First-principles data

## O3-NaScO2, +4.5% (0001) biaxial strain
PBEsol results
static dielectric constant: 24